Formula, Space group, Case, Functional, Remark, Result, lab value
Ba8Co5Ge7O28, P1, -, r2SCAN+U, the magnetic order is undecided, largest atomic moment 2.79 μB; magnetisation 0.04 T; lead of parallel spins over the best other order -27 meV per magnetic atom, -
Mn4Po3Se, I-42m, "(102)-oriented surface, no spin", DFT-r2SCAN, -, ionization potential 5.4 eV, -
Ga4Cd6Cu3LiS14, C2, In-for-Cd substitution, "derived from HSE06, and from a hydrogen-like model (on r2SCAN's band mass), and from the study of a defect (r2SCAN, against HSE06's band edges)", -, formation energy of the ionised donor at the conduction-band bottom -0.37 eV, -
TiTaVIr3Ge2Bi, Cm, -, DFT-HSE06, -, calculated band gap 1.5 eV, -
ZnSiP2, Pna21, -, DFT-HSE06, -, formation energy -0.4 eV per atom, ZnSiP2 (I-42d): formation enthalpy -123.9 kJ/mol
Sn3Ti6N4, P-6m2, -, DFT-r2SCAN, -, net magnetic moment 0.0 μB per atom, -
Sb6As8Te21, P31c, -, DFT-HSE06, -, calculated band gap 0.8 eV, -
Sc3Lu3Gd10O24, R-3, -, DFT-r2SCAN, -, volume 15 Å³ per atom, -
Mo12Mg7Rb2O32, P3m1, -, DFT-r2SCAN, -, formation energy -2.3 eV per atom, -
ZrBaSb, P4/nmm, -, DFT-r2SCAN, the magnetic order is undecided, net magnetic moment 0.0 μB per atom, -
Ba5Ti4O15, C2/m, -, DFT-HSE06, -, calculated least direct gap 2.95 eV, -
two-layer pseudowollastonite (CaSiO3), C2/c, (11-1) surface, DFT-r2SCAN, -, surface energy 0.9 J/m², -
V4Li3O12, P-1, (01-5)-oriented surface, "HSE06, as a correction to r2SCAN+rVV10", about 0.6 eV more on a face of like energy; a learned potential puts a cut that couldn't be used 0.10 J/m² lower, ionisation energy by HSE06 7.28 eV; electron affinity by HSE06 at the most stable face 4.91 eV, -
Pd2Zr3N2, R-3m, (10-17)-oriented surface, DFT-PBEsol, -, work function 3.4 eV, -
GaInCdS4, I-4, -, r2SCAN+rVV10, -, shear modulus 18 GPa; Young's modulus 47 GPa, -
AlRhCa, Pnma, -, DFT-r2SCAN, -, net magnetic moment 0.0 μB per atom, -